Computed values

Formula  Case  Functional  Remark  Bader charge of Cu (ground state) [e]  Bader charge of Cu (with the core hole, counting its charge) [e]
clean (111) surface of copper  surface Cu atom (bonded to 9 Cu, and to 2 Al of the adsorbate; 0.1 Å above the adsorbate-free surface's top heavy atom) beside reacted Al2Cl6 (split into Al2Cl5 (on Cu) and Cl (on Cu)), coverage 1.14 per nm²  r2SCAN on r2SCAN+rVV10 geometries  other products may be lower  -0.58  0.01